crystal; symmetry; system; theory; remark; photon energy at which the absorption coefficient reaches 1 μm⁻¹ [eV]
monoclinic La2N2S; C2/c; gap: HSE06, wavelength: 589, thickness: 500; r2SCAN+rVV10 with independent particles and HSE06's gap, where absorption reaches 1 per μm; by direct transitions alone, 0.20 eV above the indirect gap; 1.45
trirutile magnesium antimonate; -; gap: G0W0, wavelength: 589, thickness: 500; r2SCAN with independent particles and G0W0's gap, where absorption reaches 1 per μm; 0.76 eV above the gap; 4.62